DFT results

orthorhombic Ba2LaAcO4I2 [No. 38] by r2SCAN+rVV10 => energy of formation -3.20 eV per atom
trigonal Mg4Hg2S5Se [No. 156] by PBEsol => energy of formation -0.99 eV per atom
monoclinic Mg2Cd3ZnO6 [No. 10] by PBEsol => energy of formation -1.60 eV per atom
Zn2SeO [P-4m2] by LDA => energy of formation -1.11 eV per atom
trigonal Cu4In3Sn2Sb [No. 156] by LDA (remark: doubtful: it includes the strain energy of another functional's geometry) => energy of formation 0.07 eV per atom
monoclinic MgZnO2 [No. 12] by r2SCAN (remark: doubtful: it includes the strain energy of another functional's geometry) => energy of formation -2.30 eV per atom
monoclinic Mo2TaS6 [No. 12] by rVV10 => energy of formation -0.93 eV per atom
HfPt2S6 [C2/m] by MS-PBEl (remark: doubtful: it includes the strain energy of another functional's geometry) => energy of formation -0.67 eV per atom
monoclinic SrAg2SnS3Se [No. 3] by r2SCAN => energy of formation -0.86 eV per atom
trigonal V3Se4Te2 [No. 156] by rev-vdW-DF2 => energy of formation -0.54 eV per atom
Hf3ZrSe8 [Pmmm] by r2SCAN => energy of formation -1.14 eV per atom
monoclinic CrPt3Te8 [No. 12] by BEEF-vdW (remark: doubtful: it includes the strain energy of another functional's geometry) => energy of formation -0.29 eV per atom
Mg3NbAu4 [P4/mmm] by MACE-MPA-0 (machine-learned potential) => energy of formation -0.44 eV per atom
tetragonal BaCaSn2O6 [No. 123] by revTPSS (remark: doubtful: it includes the strain energy of another functional's geometry) => energy of formation -2.22 eV per atom
hexagonal Na2O [No. 194] by PBEsol+D3(BJ) (remark: doubtful: it includes the strain energy of another functional's geometry) => energy of formation -1.09 eV per atom [expt.: Na2O (Fm-3m): formation enthalpy -414.22 kJ/mol (298.15 K)]
tetragonal BaAlSiF [No. 129] by SCAN+rVV10 => energy of formation -1.83 eV per atom